Computed values

| Formula | Case | Functional | Remark | Result |
|---|---|---|---|---|
| Co/Si-terminated CoSi(100) bearing a Me-amd adlayer | 1.56 nm² cell, Me-amd: N,N'-dimethylacetamidinate | RPBE//rev-vdW-DF2 | not checked against measurements; at best metastable in rev-vdW-DF2; a forced packing, past saturation | E_f/adsorbate (mean) at 4.5 per nm², gas references CH4, NH3 and H2 6.38 eV |
| an adlayer of CH3CH(CH3)O on N/Ti-terminated TiN(100) | 1.07 nm² cell | RPBE//rev-vdW-DF2 | not checked against measurements; lies above a mixture of thinner and denser layers in rev-vdW-DF2 | E_f/adsorbate (mean) at 1.9 per nm², gas references CH4, H2O and H2 1.98 eV; E_f/adsorbate (mean) at 2.8 per nm², gas references CH4, H2O and H2 1.98 eV |
| NH2 adlayer on the Si/Ti-terminated C54-TiSi2(131) surface (a < b < c) | 1.11 nm² of surface per periodic cell | optB88-vdW//rev-vdW-DF2 | not checked against measurements; the surface itself rearranges; at best metastable in rev-vdW-DF2 | E_f per adsorbate at 14.5 nm⁻² (average, referenced to NH3(g) and H2(g)) -0.29 eV |
| an adlayer of CH2CHCH2 on Mo(321) | 1.11 nm² cell | RPBE//rev-vdW-DF2 | a forced packing, past saturation | E_f per adsorbate at 8.1 nm⁻² (average, referenced to CH4(g) and H2(g)) 4.25 eV |
| layer of adsorbed CH on Si-terminated TiSi(210) (lattice parameters b < c < a) | 0.97 nm² of surface per periodic cell | rev-vdW-DF2 | not checked against measurements | E_f per adsorbate at 1.0 nm⁻² (average, referenced to CH4(g) and H2(g)) 1.19 eV; E_f per adsorbate at 4.1 nm⁻² (average, referenced to CH4(g) and H2(g)) 1.25 eV; E_f per adsorbate at 6.2 nm⁻² (average, referenced to CH4(g) and H2(g)) 1.35 eV; E_f per adsorbate at 8.2 nm⁻² (average, referenced to CH4(g) and H2(g)) 1.43 eV; E_f per adsorbate at 10.3 nm⁻² (average, referenced to CH4(g) and H2(g)) 1.49 eV; E_f per adsorbate at 12.3 nm⁻² (average, referenced to CH4(g) and H2(g)) 1.60 eV |
| an adlayer of SiH on Pt(111) | 1.29 nm² cell | rev-vdW-DF2 | the surface itself rearranges; at best metastable in rev-vdW-DF2; may be far too high, as forms that rebuild the surface were set aside | E_f per adsorbate at 9.3 nm⁻² (average, referenced to SiH4(g) and H2(g)) -1.68 eV; E_f per adsorbate at 10.1 nm⁻² (average, referenced to SiH4(g) and H2(g)) -1.52 eV |
| NH2 overlayer on ZrSi2(021) (Si termination, c < a < b) | 0.92 nm² of surface per periodic cell | RPBE//rev-vdW-DF2 | not checked against measurements; the surface itself rearranges; at best metastable in rev-vdW-DF2; may be far too high, as forms that rebuild the surface were set aside | E_f per adsorbate at 15.3 nm⁻² (average, referenced to NH3(g) and H2(g)) 0.37 eV |
| an adlayer of atomic Br on Mo/Si-terminated tetragonal MoSi2(110) | 1.25 nm² cell | r²SCAN+rVV10//rev-vdW-DF2 | not checked against measurements | average formation energy per adsorbate at a coverage of 0.8 nm⁻², relative to gas-phase Br2 -2.18 eV; average formation energy per adsorbate at a coverage of 3.2 nm⁻², relative to gas-phase Br2 -2.07 eV; average formation energy per adsorbate at a coverage of 5.6 nm⁻², relative to gas-phase Br2 -2.01 eV; average formation energy per adsorbate at a coverage of 6.4 nm⁻², relative to gas-phase Br2 -1.91 eV; average formation energy per adsorbate at a coverage of 7.2 nm⁻², relative to gas-phase Br2 -1.81 eV |
| I/RuAl(100) adlayer system with atomic I on the Al termination | 1.07 nm² of surface per periodic cell | RPBE//rev-vdW-DF2 | not checked against measurements | average formation energy per adsorbate at a coverage of 0.9 nm⁻², relative to gas-phase I2 -1.76 eV; average formation energy per adsorbate at a coverage of 1.9 nm⁻², relative to gas-phase I2 -1.71 eV; average formation energy per adsorbate at a coverage of 2.8 nm⁻², relative to gas-phase I2 -1.68 eV; average formation energy per adsorbate at a coverage of 3.7 nm⁻², relative to gas-phase I2 -1.64 eV; average formation energy per adsorbate at a coverage of 4.7 nm⁻², relative to gas-phase I2 -1.53 eV; average formation energy per adsorbate at a coverage of 5.6 nm⁻², relative to gas-phase I2 -1.42 eV |
| an adlayer of SiCl on Si-terminated PtSi(011) (axes b < a < c) | 1.58 nm² cell | RPBE//rev-vdW-DF2 | not checked against measurements; lies above a mixture of thinner and denser layers in rev-vdW-DF2 | E_f/adsorbate (mean) at 5.1 per nm², gas references SiH4, HCl and H2 -0.71 eV |
| adsorbed C2H5 on the Al-terminated (001) surface of θ-CuAl2 | 1.46 nm² of surface per periodic cell | rev-vdW-DF2 | not checked against measurements; the surface itself rearranges | E_f per adsorbate at 10.3 nm⁻² (average, referenced to CH4(g) and H2(g)) 1.82 eV |
| W(110) with an adlayer of Cl atoms | 1.14 nm² of surface per periodic cell | r²SCAN+rVV10//rev-vdW-DF2 | lies above a mixture of thinner and denser layers in rev-vdW-DF2 | average formation energy per adsorbate at a coverage of 11.4 nm⁻², relative to gas-phase Cl2 -2.45 eV |
| Ir(211) with an adlayer of B atoms | 1.09 nm² of surface per periodic cell | r²SCAN+rVV10//rev-vdW-DF2 | the surface itself rearranges | E_f per adsorbate at 11.0 nm⁻² (average, referenced to BH3(g) and H2(g)) -1.63 eV; E_f per adsorbate at 20.1 nm⁻² (average, referenced to BH3(g) and H2(g)) -1.40 eV |
| an adlayer of atomic Al on Al/Ir-terminated IrAl(110) | 1.02 nm² cell | r²SCAN+rVV10//rev-vdW-DF2 | not checked against measurements | integral formation energy per adsorbate at 1.0 nm⁻², Al(s) reference -0.91 eV; integral formation energy per adsorbate at 3.9 nm⁻², Al(s) reference -0.79 eV; integral formation energy per adsorbate at 9.8 nm⁻², Al(s) reference -0.56 eV; integral formation energy per adsorbate at 11.7 nm⁻², Al(s) reference -0.54 eV; integral formation energy per adsorbate at 13.7 nm⁻², Al(s) reference -0.48 eV; integral formation energy per adsorbate at 15.6 nm⁻², Al(s) reference -0.46 eV |
| iodine adatom layer on the CoSi2(110) surface exposing both cobalt and silicon | 1.21 nm² of surface per periodic cell | r²SCAN+rVV10//rev-vdW-DF2 | not checked against measurements | average formation energy per adsorbate at a coverage of 0.8 nm⁻², relative to gas-phase I2 -1.75 eV; average formation energy per adsorbate at a coverage of 1.6 nm⁻², relative to gas-phase I2 -1.72 eV; average formation energy per adsorbate at a coverage of 2.5 nm⁻², relative to gas-phase I2 -1.75 eV; average formation energy per adsorbate at a coverage of 3.3 nm⁻², relative to gas-phase I2 -1.74 eV; average formation energy per adsorbate at a coverage of 4.1 nm⁻², relative to gas-phase I2 -1.74 eV; average formation energy per adsorbate at a coverage of 4.9 nm⁻², relative to gas-phase I2 -1.72 eV |
| CH3C* on Cu(111) | 0.9 nm² of surface per periodic cell | r²SCAN+rVV10//rev-vdW-DF2 | - | E_f per adsorbate at 7.8 nm⁻² (average, referenced to CH4(g) and H2(g)) 3.08 eV; E_f per adsorbate at 8.9 nm⁻² (average, referenced to CH4(g) and H2(g)) 3.16 eV |
| surface-bound NH2 on the mixed Ru/Si-terminated (110) plane of RuSi with the CsCl crystal structure | 0.97 nm² of surface per periodic cell | r²SCAN+rVV10//rev-vdW-DF2 | not checked against measurements; at best metastable in rev-vdW-DF2; lies above a mixture of thinner and denser layers in rev-vdW-DF2 | E_f per adsorbate at 13.4 nm⁻² (average, referenced to NH3(g) and H2(g)) 0.16 eV |
| layer of Ti adatoms on the (0001) surface of Ti5Si3 with mixed Si-Ti termination | 1.44 nm² of surface per periodic cell | r²SCAN+rVV10//rev-vdW-DF2 | not checked against measurements; run without spin, with rev-vdW-DF2's change with spin added | integral formation energy per adsorbate at 0.7 nm⁻², Ti(s) reference 0.03 eV; integral formation energy per adsorbate at 2.8 nm⁻², Ti(s) reference -0.02 eV; integral formation energy per adsorbate at 4.2 nm⁻², Ti(s) reference -0.04 eV; integral formation energy per adsorbate at 15.3 nm⁻², Ti(s) reference 0.08 eV; integral formation energy per adsorbate at 16.0 nm⁻², Ti(s) reference 0.07 eV |
| layer of Br adatoms on the Si-terminated (112) surface of tetragonal WSi2 | 1.24 nm² of surface per periodic cell | r²SCAN+rVV10//rev-vdW-DF2 | not checked against measurements; the surface itself rearranges | average formation energy per adsorbate at a coverage of 5.6 nm⁻², relative to gas-phase Br2 -1.97 eV; average formation energy per adsorbate at a coverage of 6.4 nm⁻², relative to gas-phase Br2 -1.89 eV; average formation energy per adsorbate at a coverage of 8.0 nm⁻², relative to gas-phase Br2 -1.71 eV; average formation energy per adsorbate at a coverage of 9.6 nm⁻², relative to gas-phase Br2 -1.52 eV |
| an adlayer of atomic O on Si-terminated Mo3Si(110) | 1.35 nm² cell | RPBE//rev-vdW-DF2 | not checked against measurements; the surface itself rearranges | average formation energy per adsorbate at a coverage of 11.8 nm⁻², relative to gas-phase O2 -2.76 eV; average formation energy per adsorbate at a coverage of 14.8 nm⁻², relative to gas-phase O2 -2.67 eV; average formation energy per adsorbate at a coverage of 16.3 nm⁻², relative to gas-phase O2 -2.57 eV; average formation energy per adsorbate at a coverage of 20.7 nm⁻², relative to gas-phase O2 -2.32 eV |
| adsorbed N atoms on the Si-terminated RhSi(011) facet, MnP prototype, axis order b < a < c | 1.58 nm² of surface per periodic cell | rev-vdW-DF2 | not checked against measurements; the surface itself rearranges; at best metastable in rev-vdW-DF2; may be far too high, as forms that rebuild the surface were set aside | average formation energy per adsorbate at a coverage of 12.6 nm⁻², relative to gas-phase N2 0.61 eV |
| C2H5* on Ru(0001) | 1.02 nm² of surface per periodic cell | RPBE//rev-vdW-DF2 | - | E_f per adsorbate at 1.0 nm⁻² (average, referenced to CH4(g) and H2(g)) 1.64 eV; E_f per adsorbate at 2.9 nm⁻² (average, referenced to CH4(g) and H2(g)) 1.71 eV; E_f per adsorbate at 3.9 nm⁻² (average, referenced to CH4(g) and H2(g)) 1.77 eV; E_f per adsorbate at 4.9 nm⁻² (average, referenced to CH4(g) and H2(g)) 1.86 eV; E_f per adsorbate at 5.9 nm⁻² (average, referenced to CH4(g) and H2(g)) 1.95 eV; E_f per adsorbate at 6.9 nm⁻² (average, referenced to CH4(g) and H2(g)) 2.07 eV |
| an adlayer of (CH3)3CN on Si-terminated NbSi2(10-12) | 2.05 nm² cell | rev-vdW-DF2 | not checked against measurements | E_f/adsorbate (mean) at 0.5 per nm², gas references CH4, NH3 and H2 1.50 eV; E_f/adsorbate (mean) at 1.0 per nm², gas references CH4, NH3 and H2 1.52 eV; E_f/adsorbate (mean) at 1.5 per nm², gas references CH4, NH3 and H2 1.54 eV; E_f/adsorbate (mean) at 2.0 per nm², gas references CH4, NH3 and H2 1.57 eV; E_f/adsorbate (mean) at 2.4 per nm², gas references CH4, NH3 and H2 1.64 eV; E_f/adsorbate (mean) at 2.9 per nm², gas references CH4, NH3 and H2 1.74 eV |
| Al/Co-terminated CoAl(110) bearing a Me-amd adlayer | 1.6 nm² cell, Me-amd: N,N'-dimethylacetamidinate | optB88-vdW//rev-vdW-DF2 | not checked against measurements; at best metastable in rev-vdW-DF2; a forced packing, past saturation; the program warned about an electronic state | E_f/adsorbate (mean) at 5.0 per nm², gas references CH4, NH3 and H2 4.50 eV |